When the neutral point defect Li_i in ordered Cd0.5Zn0.5O (P3m1, no. 156) (supercell size: 36 atoms) is calculated with DFT-PBEsol, the calculated gap between filled and empty levels is 0.000 eV.

We ran DFT-PBEsol on the (110) facet of cubic cadmium sulfide (F-43m, no. 216) (8.4 Å thick film) (remark: doubtful: it includes the strain energy of another functional's geometry) and found that its surface energy is 0.4 J/m².